We ran r2SCAN on Sb substituting for Mg in MgCu2SiS4 [Pmn21] (1 in 4) and found that its total spin moment per cell is 1 μ_B and its largest local spin magnetic moment μ_spin is 0.327 μ_B.
When a neutral Ni vacancy (next to 8 Al, 2 Ni and 2 Pt) in TiPtNi3Al5 [P1] (30-atom cell, from the pure elements) is calculated with PET-OMat-S (machine-learned potential), the defect formation energy is 1.06 eV.
When a neutral Co vacancy in PtCoMo6 [P4/mmm] (supercell of 32 atoms) is calculated with HSE06, the average DOS within approximately ±0.4 eV of the Fermi level is 0.613 states/eV per atom, the near-EF spin polarization is -3.74 %, the total spin moment per cell is 6.162 μ_B and the largest local spin magnetic moment μ_spin is 1.988 μ_B.
When Pd2Sc2Ge [C2/c] is calculated with r2SCAN, the unit cell dimension a is 9.147 Å, the b lattice parameter is 5.828 Å and the unit cell dimension c is 7.056 Å.
We ran HISS on the Ru6Ta5Zr(0 0 1) surface [P2/m] (film thickness 13.6 Å) and found that its average DOS within approximately ±0.2 eV of the Fermi level is 0.432 states/eV per atom.
We ran PET-MAD-S 1.6 (machine-learned potential) on Zr6RuIn2 [P-62m] and found that its volume per atom is 22.0 A^3/atom.
We ran r2SCAN+rVV10 on a neutral Br vacancy in NbOBrI2 [C2/m] (supercell of 30 atoms) (remark: doubtful: differences from other cells or methods may come from unequal k-meshes, smearings or other settings) and found that its largest local spin magnetic moment μ_spin is 0.382 μ_B.
When O substituting for N (site 2 of 4) in Sc7GaN8 [C2/m] (1 in 24) is calculated with LDA (remark: doubtful: it includes the strain energy of another functional's geometry), the substitution energy E_sub is -3.31 eV.
We ran r2SCAN on the (11-20) surface of Cd4HgS4Se [R3m] (8.3 Å film) and found that its electron affinity χ is 4.34 eV.
When the Ni3Ti3Ge2Si(10-10) surface [P-62m] (film thickness 16.0 Å) is calculated with HSE12s, the average DOS within approximately ±0.2 eV of the Fermi level is 0.443 states/eV per atom.
When the Zn5S2SeTe2(1 0 0) surface [I-4m2] (film thickness 8.1 Å) is calculated with HSE06, the computed E_gap is 2.32 eV.
We ran SG4 on the Ga2Zn2LaCa2(11-20) surface [R-3m] (film thickness 11.1 Å) (remark: doubtful: it includes the strain energy of another functional's geometry) and found that its surface energy σ is 1.07 J/m2.
We ran SCAN+rVV10 on the NiRuTa2Si2(11-20) surface [R3m] (film thickness 8.1 Å) (remark: doubtful: it includes the strain energy of another functional's geometry) and found that its surface energy σ is 2.84 J/m2.
When Sn substituting for Al (site 1 of 3) in TiAl2 [Cmmm] (1 in 24) is calculated with rMS-RPBEl (remark: doubtful: it includes the strain energy of another functional's geometry), the substitution energy E_sub is 0.59 eV.
We ran r2SCAN on the SnPtMg2(0001) surface [P63/mmc] (film thickness 16.9 Å) and found that its surface energy σ is 0.94 J/m2.
When a neutral As vacancy in Pd2SrSiAs [I4mm] (25-atom supercell, referenced to the pure elements) is calculated with MACE-MPA-0 (machine-learned potential), the defect formation energy is 1.75 eV.
We ran HISS on Nb substituting for Si in Ba3SiO5 [I4/mcm] (1 in 4) and found that its computed maximum gap around the Fermi energy is 3.508 eV, its computed energy gap between occupied and unoccupied states is 0.929 eV, its total spin moment per cell is 1 μ_B and its largest local spin magnetic moment μ_spin is 0.261 μ_B.
We ran HSE06 on a neutral In self-interstitial in InZnZr2 [P4/mmm] (supercell of 32 atoms) (remark: doubtful: a label or description may not fit the structure that was computed) and found that its average DOS within approximately ±0.4 eV of the Fermi level is 0.596 states/eV per atom.
When the RbIF(1 0 1) surface [I4/mmm] (film thickness 8.1 Å) is calculated with PBEsol, the E_vac − E_VBM is 4.23 eV.
When Cu2PdY3 [P4/mmm] is calculated with PBEsol, the lowest optical phonon frequency at Γ (imaginary shown as negative) is 68.75 cm^-1.
When the SnVS4(0 0 1) surface [P21/c] (film thickness 12.4 Å) is calculated with r2SCAN (remark: doubtful), the surface energy σ is 0.22 J/m2.
When MgZn2Cd3S2Se4 [Cm] is calculated with PET-OMAD-S (machine-learned potential), the volume per atom is 24.6 A^3/atom.
When the Al2Pd4Mg3(10-10) surface [P-3m1] (film thickness 11.3 Å) is calculated with r2SCAN+rVV10, the average DOS within approximately ±0.2 eV of the Fermi level is 0.343 states/eV per atom.
When P on the O site (site 2 of 2) in six-layer hexagonal RuBaO3 (1 of 18 replaced) is calculated with r2SCAN, the average DOS within approximately ±0.4 eV of the Fermi level is 0.594 states/eV per atom.
When SnPt3 [P63/mmc] is calculated with LDA (VWN), the average DOS within approximately ±0.2 eV of the Fermi level is 0.601 states/eV per atom.
When the CoRh3Ru3(11-20) surface [R3m] (film thickness 4.0 Å) is calculated with PBEsol+DMFT, the largest persistent d-electron local moment in the paramagnet is 1.413 μ_B, the largest equal-time local magnetic moment of any d shell is 1.855 μ_B and the quasiparticle mass enhancement factor m*/mb is 2.236.
We ran HSE06 on SrBa3 [C2/m] and found that its average DOS within approximately ±0.2 eV of the Fermi level is 1.118 states/eV per atom.
When Sn on the Pt site in Pt2W [Immm] (1 of 18 replaced) is calculated with HSE06, the substitution energy E_sub is 1.96 eV.
When Mo on the Ru site in Al5Ni2CoRu2 [P4/mmm] (1 of 8 replaced) is calculated with GAM, the average DOS within approximately ±0.4 eV of the Fermi level is 0.518 states/eV per atom, the near-EF spin polarization is 2.32 % and the total spin moment per cell is 1.838 μ_B.
We ran PBEsol on a neutral Cu vacancy (site 3 of 3) in CaCu12 [C2/m] (26-atom cell, Ca-rich) and found that its defect formation energy is 1.09 eV.
When AlCuNiZr [P-6m2] is calculated with r2SCAN, the unit cell dimension a is 4.144 Å and the unit cell dimension c is 7.998 Å.
When the Ti2CrTe4(1 1 0) surface [C2/m] (film thickness 7.2 Å) is calculated with PBEsol, the WF is 4.70 eV.